[rVV10] CBr2O4 (#33): m_e* = 2.51 m_e
[optB86b-vdW] SrMg5P4 (#164): m_e* = 0.50 m_e
[LAK] ScInSi2O7 (#74), biaxially strained by -3% in the (001) plane: m_e* = 0.63 m_e
[MVS] keatite (SiO2) (P43212), +1.5% uniaxial strain along [001]: m_e* = 0.54 m_e [observed: SiO2 (amorphous): electron mass = 0.5 m_e (film, tunnelling effective mass, thermally grown thin oxide, Fowler-Nordheim tunnelling)]
[DFT (LDA)] ScAsO3 (#160): m_e* = 1.05 m_e
[DFT-r2SCAN] MgSnF6 (#149): m_e* = 0.63 m_e
[DFT-PBEsol] CsAgBr2 (#129): m_e* = 0.26 m_e
[DFT-PBEsol] Tl2NbO3F (#107), ε_[100] = -1.5%, uniaxial (remark: doubtful): m_e* = 0.44 m_e
[rVV10] C8O4Te2 (#58): m_e* = 1.40 m_e
[DFT-PBEsol] RbKSe5 (#8): m_e* = 0.31 m_e
[DFT-r2SCAN] SrGeF (#166), sheared by +2.25% between the [1-100] and [11-20] axes: m_e* = 0.09 m_e
[HISS] ZrSSe (#31): m_e* = 0.66 m_e
[r2SCAN+rVV10] HfSn2S5Se (#8): m_e* = 0.91 m_e
[DFT-HSE06] K2Ti4O9 (#12), ε_[010] = +2.4%, uniaxial: m_e* = 2.70 m_e
[TASK] ordered Mg0.5Zn0.5S (#26), -3.6% uniaxial deformation along [010], cell otherwise fixed: m_e* = 0.30 m_e
[vdW-DF-C09] Rb3NbO4 (#121), biaxially strained by +4.5% in the (100) plane: m_e* = 0.57 m_e